r²SCAN+D3(BJ)-ATM predicts that ordered AgBr₀.₇₅I₀.₂₅ [I4̄2m] (remark: doubtful: it includes the strain energy of another functional's geometry) has a formation energy of -0.5 eV/atom.
PET-MAD-S 1.6 (machine-learned potential) gives Ta₅Pt [Cmmm] a formation energy of -0.2 eV/atom.
DFT-HSE06 gives CaMgZn₂Al [I4̄m2] a formation energy of -0.2 eV/atom.
r²SCAN+SOC gives Cs₂MgPbSe₂S₂ [C2] a formation energy of -1.1 eV/atom.
DFT-HSE06 gives CrB2 [R-3m] a formation energy of -0.1 eV/atom. In the lab, CrB2 (C32, hexagonal, P6/mmm) shows a formation enthalpy of -31 kcal/mol.
BEEF-vdW predicts that TaMo2S5Se [P3m1] has a formation energy of -0.9 eV/atom.
PET-OMAD-S (machine-learned potential) predicts that V₃PdN [Pm3̄m] has a formation energy of -0.7 eV/atom.
MACE-MPA-0 (machine-learned potential) gives Ta₃Cr [Immm] a formation energy of 0.0 eV/atom.
DFT-r2SCAN predicts that Ca₂MnSeO₆ [I4/m] (remark: not the ground state) has a formation energy of -2.1 eV/atom.
r²SCAN+SOC gives Hf4InPtN2 [P-6m2] a formation energy of -1.2 eV/atom.
r²SCAN+D3(BJ) gives BaGaNbO5 [C2/c] (remark: doubtful: it includes the strain energy of another functional's geometry) a formation energy of -2.8 eV/atom.
DFT-PBEsol predicts that SrCO₃ (strontium carbonate) [C2/m] has a formation energy of -2.3 eV/atom. In the lab, SrCO3 (Pnma) shows a formation enthalpy of -1220.1 kJ/mol (298 K).